DFT results

formula  space group  theory  result  experiment
tungsten vanadium nitride WV5N6  C2/m  MACE-MPA-0 (machine-learned potential)  energy of formation -0.85 eV per atom  -
2H-WTe2  P6_3/mmc  PBE0@PBE  calculated band gap 1.85 eV  WTe2 (1T'): band gap = 0.06 eV (monolayer, film, epitaxial, approximate, spin-orbit gap, STS and ARPES)